Simulation summary

formula & space group & theory & remark & maximum zone-center phonon frequency (no LO-TO splitting) [1/cm] \\
\hline
ZrPd$_{5}$Zn$_{4}$ & P4/mmm, #123 & SevenNet-0 (machine-learned potential) & doubtful: it relaxed to a cell whose proportions differ from the given one's by over 8%; without LO-TO splitting & 163 \\